HgMgSe2 (Pmn2_1, orthorhombic) by WC -> formation energy -0.77 eV/atom
K2H2VOF5 (C2/c, monoclinic), neutral vanadium monovacancy (v_{V}), supercell size: 44 atoms by r²SCAN+D3(BJ) -> calculated gap between filled and empty levels 0.501 eV